Computed values

- (101)-oriented HfZrO surface (space group P2_1/c, #14): r2SCAN surface energy γ 2.1 J/m2